First-principles data

Calculations on ordered In₀.₂₅Al₀.₇₅As (space group Pm) (pressure: 0.5 GPa) with PBEsol (remark: doubtful) yield an electron effective mass m* of 0.10 mₑ.

Calculations on Mo4SSe7 (space group Cm) (at 1 GPa) with GFN1-xTB (tight binding) yield an electron effective mass m* of 0.93 mₑ.

Calculations on NaOH (space group R3m) ([0001]–[112̄0] shear strain: +0.75%) with PBEsol yield an electron effective mass m* of 0.43 mₑ.

With PBEsol, we obtain for LiNa₅S₆ (space group Amm2) (under biaxial strain of +2.4% in the (010) plane, other dimensions fixed) an electron effective mass m* of 0.36 mₑ.

With PBEsol+SOC, we obtain for Al₃GaP₂As₂ (space group Pm) (uniaxial strain ∥ [001]: +2.4%, transverse dimensions constant) an electron effective mass m* of 0.16 mₑ.

With LDA+U, we obtain for rhodochrosite (MnCO₃) (space group R3̄c) an electron effective mass m* of 1.38 mₑ.

Calculations on Ti₅SiN₈ (space group F4̄3m) (+2% (001) biaxial strain) with PBEsol (remark: doubtful: the gap is so narrow that the bands may be inverted) yield an electron effective mass m* of 0.24 mₑ.

Calculations on ordered Sc₀.₅In₀.₅N (space group I4₁/amd) with PBEsol yield an electron effective mass m* of 0.21 mₑ.

Calculations on InCdScO₄ (space group R3m) (-3% (112̄0) biaxial strain) with PBE yield an electron effective mass m* of 0.28 mₑ.

With rev-vdW-DF2, we obtain for KNaCl2 (space group P-3m1) (-0.75% biaxial strain in the (0001) plane) an electron effective mass m* of 0.42 mₑ.

Calculations on Sc₂O₃ (space group Pbcn) with PBE yield an electron effective mass m* of 1.47 mₑ.

With r2SCAN, we obtain for ZrSi4GeN8 (space group I-4) (-0.8% biaxial strain in the (001) plane) an electron effective mass m* of 0.49 mₑ.

With PBE, we obtain for MoW₂O₉ (space group Cmmm) (remark: doubtful) an electron effective mass m* of 0.24 mₑ.

Calculations on Ga5YN6 (space group P3m1) with r2SCAN yield an electron effective mass m* of 0.18 mₑ.

Calculations on cubic double perovskite Sr2CdWO6 (space group Fm-3m) (at 2 GPa) with PBEsol yield an electron effective mass m* of 1.94 mₑ.

Calculations on ordered In₀.₇₅Ga₀.₂₅P (space group P4̄3m) (-3% (001) biaxial strain) with GLLB-SC (remark: doubtful) yield an electron effective mass m* of 0.11 mₑ.

Calculations on Rb2KAsF6 (space group Fm-3m) (+2.25% shear strain between [001] and [110]) with PBEsol (remark: doubtful: the k-points may have missed a band edge, or a crossing of bands) yield an electron effective mass m* of 1.28 mₑ.

Calculations on Hf4S7Se (space group P3m1) (-1.5% biaxial strain in the (0001) plane) with revPBE yield an electron effective mass m* of 0.46 mₑ.

Calculations on ordered Hf₀.₅Zr₀.₅O₂ (space group Pmmn) (under uniaxial strain of -1.6% in the [100] direction) with PBEsol yield an electron effective mass m* of 0.91 mₑ.

Calculations on HfMg₄N₄ (space group P4̄3m) with PBE yield an electron effective mass m* of 0.34 mₑ.

With PBE, we obtain for NbAlO₄ (space group P4̄m2) (pressure: 20 GPa) (remark: doubtful) an electron effective mass m* of 0.74 mₑ.

With PBEsol, we obtain for InMgGaO₄ (space group R3m) an electron effective mass m* of 0.24 mₑ.

Calculations on Ag2PbGeSe4 (space group I-4) with PBEsol yield an electron effective mass m* of 0.40 mₑ.

With PBE, we obtain for SnAl₂SrO₆ (space group Imm2) an electron effective mass m* of 0.29 mₑ.

With r2SCAN, we obtain for Ga2AlSb3 (space group P3m1) an electron effective mass m* of 0.05 mₑ.

Calculations on SnCd₃Sc₂O₈ (space group Cm) with revTPSS yield an electron effective mass m* of 0.29 mₑ.

With PBEsol, we obtain for LaScSi2O7 (space group C2) (at 4 GPa) an electron effective mass m* of 2.00 mₑ.

With r2SCAN, we obtain for Y2SrTiO6 (space group R32) an electron effective mass m* of 1.17 mₑ.

With rSCAN, we obtain for AuLiCl₂ (space group P3m1) an electron effective mass m* of 0.37 mₑ.

With rev-vdW-DF2, we obtain for Sn₄S₂SeTe (space group Pmm2) (remark: doubtful: the gap is so narrow that the bands may be inverted) an electron effective mass m* of 0.20 mₑ.

Calculations on Zn₆CdMgO₈ (space group Cm) with LDA yield an electron effective mass m* of 0.16 mₑ.

With PBE, we obtain for cubic AlLaO₃ ([001]–[110] shear strain: +1.12%) an electron effective mass m* of 0.59 mₑ.